{"formula": "Ag₂Cu₂AsO₆", "sg": "C2/m, monoclinic", "xc": "r2SCAN+U", "nearest-neighbour bond length d(As–O) [Å]": 1.85, "nearest-neighbour bond length d(Cu–O) [Å]": 1.98, "nearest-neighbour bond length d(Ag–O) [Å]": 2.14}
{"formula": "Rb₂V₃Cl₈", "sg": "C2/m, monoclinic", "xc": "r2SCAN+U+rVV10", "nearest-neighbour bond length d(V–Cl) [Å]": 2.48, "nearest-neighbour bond length d(Rb–Cl) [Å]": 3.15}
{"formula": "V8Ni", "sg": "I4/mmm", "xc": "r2SCAN meta-GGA", "NN V–V separation [Å]": 2.54, "nearest-neighbour bond length d(V–Ni) [Å]": 2.56}
{"formula": "PtCrPaO₆", "sg": "P3̄1c, trigonal", "xc": "r2SCAN meta-GGA", "nearest-neighbour bond length d(Cr–O) [Å]": 2.01, "nearest-neighbour bond length d(Pt–O) [Å]": 2.04, "nearest-neighbour bond length d(Pa–O) [Å]": 2.17}
{"formula": "titanium dichloride", "sg": "Pc, monoclinic", "xc": "r2SCAN+U+rVV10", "nearest-neighbour bond length d(Ti–Cl) [Å]": 2.53}
{"formula": "Rb₂Na₂CeSe₄", "sg": "C2/m, monoclinic", "xc": "r2SCAN+rVV10", "nearest-neighbour bond length d(Na–Se) [Å]": 2.75, "nearest-neighbour bond length d(Ce–Se) [Å]": 2.89, "nearest-neighbour bond length d(Rb–Se) [Å]": 3.42}
{"formula": "Mn₅Sn₇", "sg": "I4mm, tetragonal", "xc": "r2SCAN meta-GGA", "nearest-neighbour bond length d(Mn–Sn) [Å]": 2.66}
{"formula": "Ho₃Ag₃Ga₈", "sg": "Immm, orthorhombic", "xc": "r2SCAN meta-GGA", "NN Ga–Ga separation [Å]": 2.47, "nearest-neighbour bond length d(Ag–Ga) [Å]": 2.62, "nearest-neighbour bond length d(Ho–Ga) [Å]": 3.06}
{"formula": "Sc₄SnCSb", "sg": "Cmcm, orthorhombic", "xc": "r2SCAN meta-GGA", "nearest-neighbour bond length d(Sc–C) [Å]": 2.23, "nearest-neighbour bond length d(Sc–Sn) [Å]": 2.99, "nearest-neighbour bond length d(Sc–Sb) [Å]": 3.00}
{"formula": "C₂₄H₁₂Cl₄N₄O₂S₈", "sg": "P1̄, triclinic", "xc": "r2SCAN+rVV10", "nearest-neighbour bond length d(C–S) [Å]": 1.72}
{"formula": "CeMnPuO6", "sg": "P42nm", "xc": "r2SCAN+U", "nearest-neighbour bond length d(Mn–O) [Å]": 1.96, "nearest-neighbour bond length d(Pu–O) [Å]": 2.05, "nearest-neighbour bond length d(Ce–O) [Å]": 2.19}
{"formula": "Sc₃TiNb₃N₈", "sg": "R3̄m, rhombohedral", "xc": "r2SCAN meta-GGA", "nearest-neighbour bond length d(Ti–N) [Å]": 2.07, "nearest-neighbour bond length d(Nb–N) [Å]": 2.16, "nearest-neighbour bond length d(Sc–N) [Å]": 2.19}
{"formula": "CuCr2PaO8", "sg": "I-4m2", "xc": "r2SCAN+U", "nearest-neighbour bond length d(Cr–O) [Å]": 1.67, "nearest-neighbour bond length d(Pa–O) [Å]": 2.12, "nearest-neighbour bond length d(Cu–O) [Å]": 2.20}
{"formula": "V₂PdPt₃", "sg": "Cmmm, orthorhombic", "xc": "r2SCAN meta-GGA", "nearest-neighbour bond length d(V–Pt) [Å]": 2.70, "nearest-neighbour bond length d(Pd–Pt) [Å]": 2.75}
{"formula": "ZrVBr₆", "sg": "P3̄1m, trigonal", "xc": "r2SCAN+U+rVV10", "nearest-neighbour bond length d(V–Br) [Å]": 2.63, "nearest-neighbour bond length d(Zr–Br) [Å]": 2.64}
{"formula": "LaCoGeSi", "sg": "P21/m", "xc": "r2SCAN meta-GGA", "nearest-neighbour bond length d(Co–Si) [Å]": 2.32, "nearest-neighbour bond length d(Co–Ge) [Å]": 2.42, "nearest-neighbour bond length d(La–Si) [Å]": 3.03}
{"formula": "La₃MgPt₈", "sg": "R3m, rhombohedral", "xc": "r2SCAN meta-GGA", "NN Pt–Pt separation [Å]": 2.70, "nearest-neighbour bond length d(Mg–Pt) [Å]": 3.01, "nearest-neighbour bond length d(La–Pt) [Å]": 3.09}
{"formula": "PdAu2Ga6", "sg": "Immm", "xc": "r2SCAN meta-GGA", "nearest-neighbour bond length d(Pd–Ga) [Å]": 2.55, "nearest-neighbour bond length d(Au–Ga) [Å]": 2.64}
{"formula": "Ca3Au2Zn4", "sg": "C2/m", "xc": "r2SCAN meta-GGA", "NN Zn–Zn separation [Å]": 2.51, "nearest-neighbour bond length d(Au–Zn) [Å]": 2.60, "nearest-neighbour bond length d(Ca–Au) [Å]": 3.15, "nearest-neighbour bond length d(Ca–Zn) [Å]": 3.15}
{"formula": "Sr₃Ga₃Al₂", "sg": "Pnma, orthorhombic", "xc": "r2SCAN meta-GGA", "nearest-neighbour bond length d(Ga–Al) [Å]": 2.62, "nearest-neighbour bond length d(Sr–Ga) [Å]": 3.25}
{"formula": "K3Pb(HF2)F6", "sg": "C2/c", "xc": "r2SCAN meta-GGA", "nearest-neighbour bond length d(H–F) [Å]": 1.14, "nearest-neighbour bond length d(Pb–F) [Å]": 2.07, "nearest-neighbour bond length d(K–F) [Å]": 2.60}
{"formula": "MgVFe₄", "sg": "F4̄3m, cubic", "xc": "r2SCAN meta-GGA", "NN Fe–Fe separation [Å]": 2.41, "nearest-neighbour bond length d(Mg–Fe) [Å]": 2.84, "nearest-neighbour bond length d(V–Fe) [Å]": 2.84}
{"formula": "CrRh4Pt4", "sg": "I4/mmm", "xc": "r2SCAN meta-GGA", "NN Rh–Rh separation [Å]": 2.65, "nearest-neighbour bond length d(Cr–Pt) [Å]": 2.66}
{"formula": "Y₃IrSn", "sg": "Cmcm, orthorhombic", "xc": "r2SCAN meta-GGA", "nearest-neighbour bond length d(Y–Ir) [Å]": 2.73, "nearest-neighbour bond length d(Y–Sn) [Å]": 3.17}